strontium gold oxide Sr₄Au₂O (space group P2₁/m, monoclinic)
functional: MACE-MPA-0 (machine-learned potential)
formation enthalpy: -1.23 eV/atom